Calculated properties

1. polar orthorhombic (Pca21) ZrO2 with Nb on 12.5% of the cation sites and compensating vacancies on 3.12% of the cation sites, stress-free, one quasi-random Zr27Nb4O64 cell: r2SCAN+rVV10 (remark: not checked against measurements) cell length a 5.263 Å, cell parameter b 5.033 Å, c 5.071 Å
2. InGaZnO4:Ta (R3m, 11.1% substitution on the Ga site, [Ta] = 1.4×10²¹ cm⁻³), crystalline, Ga and Zn in distinct layers, ordered neutral dopants, lattice constants fixed at pristine r2SCAN values, SOC neglected: r²SCAN (remark: not checked against measurements) EF − E_CBM of the pure host at equal electron concentration with a homogeneous compensating background charge 1.888 eV
3. breakup of surface-bound CH3CH2CH3 into surface-bound CH3CH2CH2 and H fragments on (021)-oriented, Si-terminated C49 TiSi2 (crystal axes chosen so that a < c < b): harmonic transition-state theory on RPBE//rev-vdW-DF2 (remark: the reactant is unbound in this method, so this means little) log10(kf/s⁻¹) at 200 °C -5.4, log10(kf/s⁻¹) at 300 °C -2.3, log10(kf/s⁻¹) at 400 °C -0.2
4. amorphous Al2O3 with 7.2 OH per nm², (1-ethyl-1,4-cyclohexadiene)(ethylbenzene)ruthenium adsorbed, 1.11 nm² cell, gas at 10 Pa: transition-state theory on HSE06-D3(BJ)//r2SCAN+rVV10 (remark: not checked against measurements; one patch of a glass that a learned potential made; the slab has a lower form) log10 of the equilibrium fractional coverage by the intact molecule at 250 °C, ignoring reactions -2.5
5. AlEt3 adsorbed on amorphous SiO2 with 4.1 Si-CH3 per nm², molecular adsorbate, areal density 0.69 nm⁻²: HSE06-D3//r2SCAN+rVV10 (remark: not checked against measurements; one small patch, and a learned potential made the glass; counts from the monomer, though the vapour can be largely dimers; at best metastable, as a reacted form is lower in r2SCAN+rVV10) adsorption energy E_ads (negative = exothermic) -1.06 eV
6. reaction Al(Me-amd)(CH3)2* → Al(Me-amd)(CH3)* + CH3* on Al-terminated θ-CuAl2(001), Me-amd: N,N'-dimethylacetamidinate: optB88-vdW//rev-vdW-DF2 (remark: this method puts whole depositions too far uphill) reaction energy relative to isolated adsorbed species, without coadsorbate interactions -0.13 eV
7. O vacancy in the vicinity of the a-In2O3/a-HfO2 interface, 2.4 Å into the amorphous In2O3 from interface 1, total charge +1, reaction: H in the O vacancy → the vacancy + H on a nearby anion: r²SCAN (remark: one path at one site in one model; not checked against measurements) activation energy of the forward reaction 1.41 eV
8. aqueous conversion of [TiO(C2H4NO2)(OH)2(H2O)]⁻ (distorted octahedral, singlet, ligand bound by 1 amine N and 1 carboxyl O) to [TiO(C2H4NO2)(OH)2]⁻ (square pyramidal, singlet, ligand bound by 1 amine N and 1 carboxyl O), balanced by liquid water; ligand, in any protonation state: glycinate: LC-ωPBE-D3(BJ)/SMD//B3LYP-D4 with no outer waters (remark: not checked against measurements) standard ΔG at 25 °C -9.7 kJ mol⁻¹
9. fluorinated (111)-oriented slab of bixbyite Y2O3 with 3.1 × 10¹⁴ fluorine atoms per cm², reaction Y(hfac)2* + F* → Y vacancy + YF(hfac)2(g) at a top Y atom (originally bonded to 3 O and 3 F), simulation cell with a 1.94 nm² cross-section parallel to the surface: r2SCAN+rVV10 (remark: not checked against measurements; a state may be metastable) energy change on desorption of the etch product 7.51 eV
10. underdense amorphous InGaZnO4 of density 5.24 g/cm³, O atom (bonded to 1 Ga and 3 Zn; 3.41 Å from the defect) at an O vacancy (charge +2; the missing O was bonded to 1 In, 1 Ga and 1 Zn; nearest metals In at 2.3 Å, Zn at 2.4 Å, Ga at 2.8 Å, In at 3.1 Å and Ga at 3.4 Å): r²SCAN (remark: not checked against measurements; a learned potential made the glass; without the cell's charged background, about 0.2 eV higher per unit of positive charge; with the core hole its sign may differ) O 1s binding energy shift in the initial-state approximation, relative to the O mean in the pristine film 0.02 eV, initial-state ΔBE(O 1s) vs. the same atom without the defect 0.01 eV
11. rhombohedral Bi2Te3 (space group R-3m), interstitial H, with the pure elements as reservoirs: r2SCAN+rVV10 with HSE06 band edges (remark: a lower state may be missing; not checked against measurements) formation energy with the Fermi level at midgap 0.87 eV, defect charge state q (EF at midgap) 1 e
12. polar orthorhombic (Pca21) HfO2 with Mg on 3.12% of the cation sites and compensating vacancies on 1.56% of the O sites, (111) film at +2% biaxial strain, one quasi-random Hf31MgO63 cell: r2SCAN+rVV10 cell volume normalised by the number of cation sites 33.88 Å3, ⟨δ_polar⟩ of the anions from fluorite sites 0.252 Å, σ∥ (mean in-plane stress, tensile positive) 7.0 GPa
13. W on Al's site in a stack of amorphous Al2O3 between W(110) electrodes with 6.2 more O per nm², 2.4 Å from the electrode's outer plane at interface 1, at a site bonded to 4 O, 8.8×10¹³ per cm²: HSE (remark: one site in one model; includes another atom's leaving its site; a hybrid's energy for a metal is a doubtful reference; not checked against measurements) formation energy at the electrode's Fermi level (against bcc W and fcc Al) 5.57 eV
14. (010) surface of YF3, reaction Y* + 3 F* + pyridine(g) → Y vacancy + YF3(py)(g) (py = pyridine) at a top Y atom (originally bonded to 8 F), simulation cell with a 1.66 nm² cross-section parallel to the surface: HSE06-D3(BJ)//r2SCAN+rVV10 (remark: not checked against measurements) overall reaction energy, normalized per atom removed 4.51 eV
15. borosilicate glass (BSG) with 4 B atoms per 15 Si atoms (Si30B8O72 cell), reaction Si-O + HF → Si-F + H-O of one molecule with one Si-O bond, at a typical Si–O–Si linkage of 148°, breaking bond 1.61 Å, target Si bonded to 4 O, leaving O to 2 Si: r2SCAN on r2SCAN+rVV10 geometries (remark: barely checked against measurements; the glass is a bond-switching model; probably about 0.2 eV too low, to judge by coupled cluster on molecules) TS energy (relative to the isolated molecule and bare glass) 1.09 eV, E_act with respect to the molecule's most favorable state next to the bond 1.41 eV
16. phosphorus–potassium neutral-atom pair in isolation, minimum-energy electronic state among those found: scalar-relativistic r2SCAN energy of the next electron configuration found above the lowest at 2 Å separation 0.12 eV, energy of the next electron configuration found above the lowest at 2.2 Å separation 0.72 eV, energy of the next electron configuration found above the lowest at 2.4 Å separation 0.32 eV, energy of the next electron configuration found above the lowest at 2.6 Å separation 0.01 eV
17. W(110) with one W atom 4.4 Å below the surface replaced by S: rev-vdW-DF2 h_S above the clean-surface top atomic plane -4.79 Å, displacement Δr of S from its nominal lattice site 0.49 Å, nearest S–W separation 2.45 Å, S Bader charge -0.88 e, largest shift in a host atom's position 0.06 Å
18. m-phase HfO2(001) contacted on both sides by Ti3AlC(001), Al atom (bonded to 8 Ti at 2.66 to 2.78 Å and 1 La at 3.31 Å; bonded to the added La; 0.4 Å into the electrode from the electrode's outer plane) at La on Hf's site (2.8 Å into the monoclinic HfO2(001) from the electrode's outer plane) in a stack: LAK ΔSCF on r2SCAN geometries (remark: atoms' shifts narrowly missed their lab check; one small model of the interface; the stack's own moments are left out; the frozen core made Al's shifts 12% off in test molecules) EB(Al 2p) − mean EB(Al 2p, defect-free electrode interior) -0.71 eV
19. gas-phase dissociative electron attachment e⁻ + OMCTS → C8H23O4Si4 (SMILES [CH2][Si]1(C)O[Si](C)(C)O[Si](C)(C)O[Si](C)(C)O1) + H⁻, parent molecule: octamethylcyclotetrasiloxane: ωB97M-V//ωB97X-D3(BJ) (remark: not checked against measurements) 0 K thermochemical threshold energy 3.58 eV
20. orthorhombic ZrAs2 (space group Pnma), r2SCAN cell and atomic positions, with c > a > b: GGA-PBEsol resistivity–mean free path product for transport along a, constant-λ approximation 48.6 ×10⁻¹⁶ Ω m², (ρ₀λ)_b, constant mean free path 74.9 ×10⁻¹⁶ Ω m², c-axis ρ₀λ figure of merit in the constant-mean-free-path approximation 155 ×10⁻¹⁶ Ω m², ρ·λ (constant-MFP model, with ρ taken as 3/Tr σ) 74.3 ×10⁻¹⁶ Ω m²
21. α-GaN, point defect Ru_i, charge +2, atom: Ru with 6 N at 2.21 to 2.25 Å and 6 Ga at 2.30 to 2.73 Å, part of the defect: r²SCAN ground-state Bader charge of Ru 0.65 e
22. gas-phase dissociative electron attachment e⁻ + Ga(acac)2 → Ga(acac) + acac⁻, acac: acetylacetonato: ωB97M-V//ωB97X-D3(BJ) (remark: not checked against measurements) 0 K thermochemical threshold energy -0.92 eV
23. a-In-Ga-Zn-O (In:Ga:Zn = 2:3:1) containing an O_i defect, site that forms a peroxide in charge state 0, with one O bonded to Ga at 1.97 Å and In at 2.33 and 2.58 Å and the other to In at 2.29 and 2.43 Å, EF at the CBM, referenced to ½O2: DD-PBE0 (remark: a learned potential made the glass; not checked against measurements, and a related check on crystals missed; a single hole may be bound too weakly; one site in one model) E^f (q = -1) -0.40 eV
24. aqueous cleavage of the Si-N bond of Si(NH2)3-NHSiH3 (a cluster model of silicon nitride) by NH2OH (by its O), associative pathway, 3 additional explicit waters, etchant concentration 1 mol/L: ωB97M-V/SMD//B3LYP-D4 (remark: this method missed its lab check) Gibbs free energy of the reactant complex relative to the separated reactants at 25 °C 14.9 kJ mol⁻¹, ΔG at 25 °C from the separated reactants to the first transition state (Si–O bond formation with hydrogen transfer) 71.0 kJ mol⁻¹, free energy of intermediate 1 (adduct) at 25 °C with respect to the separated reactants 0.8 kJ mol⁻¹, Gibbs energy ΔG of the 2nd intermediate (addition complex) relative to the infinitely separated reactants at 25 °C 54.8 kJ mol⁻¹, G_rel of the 3rd TS (Si–N bond scission with H transfer, T = 25 °C, zero at isolated reactants) 60.5 kJ mol⁻¹, ΔG(separated reactants → product complex) at 25 °C -24.9 kJ mol⁻¹